Simulation summary

## Ir2RhCoAl4 (R-3m), Ga substituting for Al (next to 6 Al, 3 Co, 4 Ir and 1 Rh), 1 in 16
PBEsol results
DOS within ~0.4 eV of EF: 0.380 states/eV per atom

## wurtzite GaAs (P63mc), Sb substituting for As, 1 in 24
PBEsol results
ΔE_sub: 0.58 eV

## kesterite Cu2ZnGeS4, Ni incorporated on the Ge sublattice (Ni_Ge), 1 in 5
r2SCAN+rVV10 results
total magnetization of the cell: 2 Bohr magnetons
maximum site-projected spin moment: 1.255 Bohr magnetons

## Au3Ag4(100) (#12), 12.3 Å film
optB86b-vdW results
remark: doubtful: it includes the strain energy of another functional's geometry
surface energy γ: 1.23 J/m²

## Cd3ZnSSe3 (#156), As incorporated on the Se sublattice (As_Se) (site 2 of 3), 1 in 12
LDA results
remark: doubtful: the moment doesn't fit the electron count, so bands are partly filled on this k-mesh
total magnetization of the cell: 0.553 Bohr magnetons
maximum site-projected spin moment: 0.260 Bohr magnetons

## ScPb2 (#11)
PET-MAD-S 1.6 (machine-learned potential) results
Hill shear modulus: 24.88 GPa
Hill-averaged Young's modulus: 65.54 GPa
Poisson's ratio (Voigt–Reuss–Hill average): 0.317
longitudinal wave velocity of the polycrystalline aggregate: 3.087 km s⁻¹
S-wave velocity of the polycrystalline material: 1.597 km s⁻¹
θD from elastic constants: 179.5 K

## YScFe2CGe2 (#8)
r2SCAN+rVV10 results
DOS within ~0.4 eV of EF: 0.501 states/eV per atom

## LuIrSn(10-10) (#189), 6.4 Å film
HSE12 results
E_vac − EF: 3.67 eV

## Ca2Pd4AgSb3 (#115), neutral antisite Pd on the Sb sublattice (Pd_Sb) (4-fold site), 30-atom cell
WC results
DOS within ~0.4 eV of EF: 0.480 states/eV per atom

## Ti2CrIr (#123), Ag incorporated on the Ir sublattice (Ag_Ir), 1 in 8
r2SCAN results
remark: doubtful: the cells may be in different spin or electronic states, so their differences needn't come from the stated change
DOS within ~0.4 eV of EF: 0.680 states/eV per atom
total magnetization of the cell: 6.469 Bohr magnetons

## In4SiGeO2 (C2)
PBEsol results
volume per atom: 21.3 Å^3/atom

## CoPt(001) (#129), 21.7 Å film
HSE06 results
remark: doubtful: it includes the strain energy of another functional's geometry
surface energy γ: 0.18 J/m²